Computed values

With r2SCAN+D3(BJ), we obtain for antimony on the sulfur site (SbS) (site 3 of 3) in MgLa<sub>3</sub>AlS<sub>7</sub> in P6<sub>3</sub>, #173 (1 out of 14) a total spin moment per cell of 1 μB and a highest spin moment of any atom of 0.320 μB.
Calculations on carbon on the oxygen site (CO) (site 1 of 3) in Ba<sub>5</sub>Co<sub>5</sub>O<sub>14</sub> in P-3m1, #164 (1 out of 14) with r²SCAN yield a total spin moment per cell of 11 μB and a highest spin moment of any atom of 2.913 μB.
With r²SCAN, we obtain for silver on the magnesium site (AgMg) in MgZn<sub>2</sub>S<sub>2</sub>Se in Cm, #8 (1 out of 6) (remark: doubtful: the moment doesn't fit the electron count, so bands are partly filled on this k-mesh) a total spin moment per cell of 0.890 μB and a highest spin moment of any atom of 0.177 μB.
Calculations on a neutral vacancy on the Au sublattice (VAu) in Au1 I1 N2 Sr4 in R$\bar{3}$m, #166 (32-atom cell) with BEEF-vdW yield a total spin moment per cell of 1.002 μB and a highest spin moment of any atom of 0.017 μB.